santite (KB5O6(OH)4·2H2O): theory against experiment

### Density
| source | value | notes |
|---|---|---|
| expt. | 1.735 g/cm³ | santite |
| expt. | 1.74 g/cm³ | santite, measured specific gravity |
| r2SCAN+rVV10 | 1.82 g/cm³ | calculated |

### Static dielectric constant
| source | value | notes |
|---|---|---|
| expt. | 4.6 | orthorhombic, single crystal, along axis 2, clamped |
| r2SCAN and r2SCAN+rVV10 | 4.16 | calculated |